Crystal; Space group; System; Method; Remark; Surface energy [J/m2]
hexagonal VMoSi; P-62m; (10-10) surface, 11.5-Å-thick slab; r2SCAN+SOC; doubtful: it includes the strain energy of another functional's geometry; 2.62